Simulation summary

Formula; Space group; System; Theory; Result
Cd2SnSiAs4 (100); I-4, #82; 6.0-Å-thick slab; r²SCAN; calculated minimum direct band gap 1.256 eV
TaNb5As2P4; P1, #1; zirconium-on-tantalum substitution, sublattice concentration 1/4; HSE06; substitution energy -0.5 eV
SnGe5SSe5; Pm, #6; neutral sulfur on the germanium site (site 3 of 5), 24-atom cell, chemical potentials of the pure elements; r²SCAN; defect formation energy 1.3 eV
MgSn7O8; Amm2; sheet, 2 layers; r²SCAN+D3(BJ); cleaving energy 0.5 J/m²